the RPA on the rivals' mixture (on r2SCAN's orbitals) run on Sc6Se5 (space group C2/m) finished: RPA energy relative to competing phases = 73 meV atom⁻¹
the RPA on the rivals' mixture (on r2SCAN's orbitals) run on GaGeO₃ (space group P-31m, no. 162) finished: RPA energy relative to competing phases = 55 meV atom⁻¹
the RPA on the rivals' mixture (on r2SCAN's orbitals) run on Sn₃Ca (space group Pm-3m, no. 221) finished: RPA energy relative to competing phases = 16 meV atom⁻¹
the RPA on the rivals' mixture (on r2SCAN's orbitals) run on Mn5Si3-type Zr5Si3 (space group P63/mcm) finished: RPA energy relative to competing phases = 20 meV atom⁻¹
the RPA on the rivals' mixture (on r2SCAN's orbitals) run on CuAu-ordered GaSb₀.₅As₀.₅ (space group P-4m2, no. 115) finished: RPA energy relative to competing phases = 28 meV atom⁻¹
the RPA on the rivals' mixture (on r2SCAN's orbitals) run on PtAlO2 (space group R-3m) finished: RPA energy relative to competing phases = 24 meV atom⁻¹
the RPA on the rivals' mixture (on r2SCAN's orbitals) run on Ru₅Si₃ (space group Pbam, no. 55) finished: RPA energy relative to competing phases = 69 meV atom⁻¹
the RPA on the rivals' mixture (on r2SCAN's orbitals) run on Zr5Al3C (space group P63/mcm) finished: RPA energy relative to competing phases = 59 meV atom⁻¹